1. Al3 As2 In1 P2 (space group Pmm2), +1.5% isotropic strain within the (010) plane: DFT-PBEsol (remark: without LO-TO splitting) highest zone-center phonon frequency 418 cm⁻¹
2. In2GaN3 (space group P3m1): DFT (r2SCAN) formation energy -0.20 eV per atom